MnPtCo4 (space group Cmmm); PBEsol+DMFT; calculated bandgap energy 0.00 eV
MnAl6Pb2 (space group P-62m); WC; V/N 19.3 Å³/atom
Ir3Co4 (space group No. 71); PBEsol; calculated bandgap energy 0.00 eV
carbonyl sulfide (space group No. 160); PBEsol+D3(BJ); calculated smallest valence-to-conduction band gap at the same k-point 5.177 eV